Calculations on the reaction Si2H6* + Cl* → SiH3SiH2* + HCl* on Mo/Si-terminated tetragonal MoSi2(110) with optB88-vdW//rev-vdW-DF2 (remark: not checked against measurements; an adsorbate has partly split) yield a reaction energy (each species adsorbed separately) of 0.99 eV.
Calculations on AuLaGe [P6_3mc, No. 186] (DFT-r2SCAN optimised crystal structure) with r²SCAN + SOC yield a ballistic conductance per area (across the (0001) plane) of 0.0537 ×10¹⁵ S/m², a ballistic conductance per area (across the (10-10) plane) of 0.109 ×10¹⁵ S/m², a ballistic conductance per area (across the (11-20) plane) of 0.108 ×10¹⁵ S/m² and a ballistic conductance per area (across the (10-11) plane) of 0.103 ×10¹⁵ S/m².
With r²SCAN-D4//PBE0-D3(BJ), we obtain for the gas-phase reaction TiCl4 + SiH4 → TiHCl3 + SiH3Cl (remark: not checked against measurements) a reaction enthalpy at 298 K of 102.6 kJ/mol.
With DFT-r2SCAN, we obtain for a C(O) center in m-hafnium dioxide (at the O site with 3 Hf neighbors (average distance 2.08 Å), spin moment 1 μB in the +1 charge state and 0 μB in the 0 charge state, with the 0 charge state in a metastable structure) (remark: it has rearranged away from the named sites; one charge is never the lowest (negative U); the host also self-traps holes; such energies were too low in their lab check) a vertical emission energy if radiative (hole capture at charge 0) of 1.25 eV and a vertical photoionization energy (hole release from charge +1) of 3.91 eV.
With ωB97X-D3(BJ), we obtain for the TaCl5 + HCOOH → Ta(HCOO)Cl4 + HCl protolysis transition state in the gas phase (singlet PES) a Ta-Cl distance (breaking bond) of 2.83 Å, a Ta-Cl Mayer bond order (breaking bond) of 0.32, a H-O distance (breaking bond) of 4.08 Å, a H-O Mayer bond order (breaking bond) of 0.00, a Ta-O distance (forming bond) of 1.91 Å and a Ta-O Mayer bond order (forming bond) of 1.04.
Calculations on Cu single atom on a free-standing 1H-MoTe2 monolayer with a single O-for-Te substitution in the top Te layer with HSE06+rVV10 on r²SCAN+rVV10 geometries (remark: not checked against measurements) yield a barrier to pass through the sheet from where it lands (from above) of 0.99 eV and a barrier to pass through the sheet from where it lands (from below) of 1.02 eV.
Calculations on an Au(Cu) center in cuprite (dicopper oxide) with DFT-r2SCAN yield a Bader charge of the Au atom (defect charge 0) of 0.24 e.
Calculations on S/Mo(100) with 7.6 S atoms nm⁻² adsorbed on the originally clean surface (0.79 nm² surface cell) with RPBE//r²SCAN+rVV10 (remark: r2SCAN+rVV10 missed its lab check on level shifts; r2SCAN+rVV10's magnetism here may be an artefact) yield a work function of 4.34 eV and a change in work function from the unmodified surface of 0.44 eV.